Computed values

galena (PbS), antimony dopant on a sulfur site; r2SCAN+rVV10 with HSE06 band edges (remark: this method missed its lab check); q$_{max}$ (stable charge states): 0.00 e; lowest thermodynamically stable charge state: -1 e
SiC (polytype 3C, space group F-43m, dopant Mg, C-site dopant occupancy 6.25%, concentration 3.0×10²¹ cm⁻³), periodic dopant array, charge state q = 0, cell fixed to the undoped r2SCAN lattice, local symmetry 3m, no SOC; TASK on r2SCAN geometries (remark: not checked against measurements; another form is close in energy, and other methods may prefer it; one dopant per cell can't show mixed charge states); number of itinerant carriers in the host bands per dopant: 0.00
Ni(111) (clean surface), ordered monolayer of the alkyne C8H6 (R-C≡CH → RCC* + ½ H2, R = phenyl), 3.21 × 10¹⁴ molecules/cm², 1 per cell; optB88-vdW on rev-vdW-DF2 geometries (remark: not checked against measurements); average reaction energy per adsorbate (uncoated surface and gas as reference, negative = favourable): -2.13 eV
surface reaction Al(CH$_{3}$CH(CH$_{2}$)CH$_{3}$)(C5H4C2H5)(ad) → Al(CH$_{3}$CH(CH$_{2}$)CH$_{3}$)(ad) + C5H4C2H5(ad) on Al/Ru-terminated RuAl (110); r2SCAN+rVV10//rev-vdW-DF2 (remark: this method puts whole depositions too far uphill; an adsorbate's ring lies on the surface, and has nearly left its metal; the slab's lower magnetic state isn't used); reaction energy with each species adsorbed separately: -0.55 eV
amorphous Ga-Zn oxide (Ga:Zn = 1:2), Zn atom (bonded to 4 O at 1.90 to 2.15 Å), defect-free, quenched sample 7; LAK on r2SCAN geometries (remark: such values missed their lab check; a learned potential made the glass); QCC C_Q for Zn-67: -23.4 MHz
product complex of the gas-phase abstraction MoO2(acac)2 + OH → MoO2(CH3C(O)CHC(CH2)O)(acac) + H2O, doublet; acac: acetylacetonate; ωB97X-D3(BJ); C-H bond length (bond that breaks during the reaction): 4.74 Å; C-H Mayer bond order (bond broken by the reaction): 0.00; separation of the oxygen and hydrogen atoms between which the reaction forms a bond: 0.97 Å; bond order (Mayer) of the O–H bond formed on going from reactants to products: 1.00
HfO$_{4}$Si (space group I4$_{1}$/amd), boron dopant on a silicon site, net spin moment: 2 μB for charge +1, 1 μB for charge 0; r2SCAN (remark: the same atoms are lower as another defect; one charge would lose its carrier to a band; this method missed its lab check); ε(+1/0) − E$_{v}$: -0.08 eV; E$_{c}$ − ε(+1/0): 6.07 eV
ordered AlSb$_{0.5}$As$_{0.5}$ (space group P$\bar{4}$m2), nickel dopant on an aluminum site, chemically ordered alloy; DD-RSH-CAM (remark: this method missed its lab check); q$_{max}$ (stable charge states): 0.00 e; lowest thermodynamically stable charge state: -1 e
splitting of Hf(NH$_{2}$)(HF)F$_{2}$* into Hf(NH$_{2}$)F$_{2}$* + HF* on the mixed hafnium/nitrogen-terminated HfN(100) surface; harmonic transition-state theory on rev-vdW-DF2 (remark: this method missed its lab check on barriers; freeing the products takes more than this barrier; a reactant or product has no intact minimum); lg(k$_{fwd}$/s⁻¹) at 200 °C: 12.7; lg(k$_{fwd}$/s⁻¹) at 300 °C: 12.7; lg(k$_{fwd}$/s⁻¹) at 400 °C: 12.7
HCOOH(a) → HCO(a) + OH(a) on Rh(111) precovered with 3.0 × 10¹⁴ CH$_{2}$CHCH$_{2}$/cm², surface cell area 1.01 nm²; rev-vdW-DF2 (remark: this method missed its lab check on clean surfaces' barriers); E$_{TS}$ − E$_{IS}$, with the adsorbed reactant as initial state: 0.33 eV
CTi (space group Fm$\bar{3}$m), N bound to the Ti vacancy; r2SCAN+rVV10 on rescaled r2SCAN geometries (remark: not checked against measurements; the lowest interstitial has a host atom off its site, which may take a high barrier to reach; in the undisturbed crystal it would dissolve less, bind to vacancies much more strongly and perhaps move faster; the lone vacancy reconstructs, with host C displaced off the lattice sites); log₁₀ c$_{v}$ for 50% N trapping at 100 °C (c$_{v}$ in vacancies per host atom): -46.8; log₁₀ c$_{v}$ for 50% N trapping at 400 °C (c$_{v}$ in vacancies per host atom): -25.6; log₁₀ c$_{v}$ for 50% N trapping at 800 °C (c$_{v}$ in vacancies per host atom): -15.8
SiO2 on the polar faces of 4H-SiC (model 3), Si atom (bonded to 2 O at 1.66 Å, 1 C at 1.89 Å and 1 Si at 2.50 Å; 1.4 Å from the defect's centre; 1.2 Å into the amorphous SiO2 from the interface at the C face (000-1) of 4H-SiC) at an O vacancy (charge 0; 1.7 Å into the amorphous SiO2 from the interface at the C face (000-1) of 4H-SiC) in a stack; PBEsol ΔSCF on HSE06 geometries (remark: atoms' shifts narrowly missed their lab check; one small model of the interface; the frozen core made Si's shifts 12% too large in test molecules; includes this model's interface dipole); Si 2p BE shift (reference: mean peak position inside defect-free 4H-SiC): 1.21 eV; silicon 2p chemical shift excluding final-state screening, referred to the average photoemission line inside the defect-free SiC (4H polytype): 0.84 eV; core-hole screening component of the silicon 2p XPS shift from the mean peak position inside the 4H-SiC without the defect: 0.37 eV
CH3C(C)(CH2)NH2 adsorbed on Pt(111); optB88-vdW//rev-vdW-DF2 (remark: the same calculation in rev-vdW-DF2 missed its lab check); ΔE$_{form}$ with CH$_{4}$, NH$_{3}$ and H$_{2}$ gases as the energy reference: 3.28 eV
amorphous In-Ga-Zn-O (In:Ga:Zn = 5:1:3), O atom (bonded to 1 In, 1 Ga and 2 Zn; 3.62 Å from the defect) at interstitial H (charge +1; as a hydroxyl; nearest metals Zn at 2.3 Å, Zn at 2.4 Å, Zn at 2.6 Å, In at 2.8 Å and Zn at 3.0 Å); LAK on r2SCAN geometries (remark: such values missed their lab check; a learned potential made the glass); C_Q(¹⁷O): -3.83 MHz
amorphous ZnSnO3, reaction Zn-O + NH3 → Zn-NH2 + H-O of one molecule with one Zn-O bond, at one 1.96 Å bond picked for a low product, with the attacked Zn bonded to 4 O, and the leaving O to 3 Zn and 1 Sn at angles of 98°, 109° and 148° to the bond; r2SCAN on r2SCAN+rVV10 geometries (remark: barely checked against measurements; a learned potential made the glass; other bonds change too; probably about 0.2 eV too low, to judge by coupled cluster on molecules; the search is unsure in glasses with a metal; includes the molecule's move from another atom, where it may react more easily; the attacked bond doesn't fully break); activation energy E$_{a}$ from the lowest-energy pre-reaction state at the bond: 1.12 eV
Rh in place of one Si atom 5.3 Å below the Si-terminated ZrSi2(021) surface, axes c < a < b, Rh relaxes off the site; RPBE on rescaled rev-vdW-DF2 geometries (remark: the same calculation in rev-vdW-DF2 missed its lab check on pure metals); substitutional energy of Rh at the Si site (μ_Rh and μ_Si from the pure solids): 0.24 eV